Calculated properties

At the r2SCAN+rVV10 shifted to the HSE06 gap level, C5H11N [P21/c] shows a refractive index nb at 589 nm of 1.60, a refractive index at 589 nm for light polarized along c of 1.60 and a refractive index n at 589 nm for polarisation normal to (100) of 1.62. According to r2SCAN+rVV10, Cd2Cl6KTl [C2/c, monoclinic] has a Vzz at the Cd nucleus of -9.35 ×10²¹ V/m² and a η of the EFG at Cd of 0.82.